According to r²SCAN, Ti_W at the (211) twin boundary in C11b WSi2 (one segregated atom for every 0.85 nm² of boundary) (remark: not checked against measurements) has a surface segregation energy from a substitutional site in bulk WSi2, solute at its most stable site on either fracture surface (negative if bound) of -0.59 eV.